First-principles data

Hf3C2N [P-3m1, trigonal] | PBEsol | modulus of elasticity in shear 200 GPa | modulus of elasticity in tension 478 GPa
SrIn2O4 [Pnma, orthorhombic] | the study of doping limits (r2SCAN, against HSE06's band edges) | depth of the n-type pinning level below the bottom of the conduction band -0.51 eV | lowest Fermi level attainable by p-type doping, referenced to the VBM 0.86 eV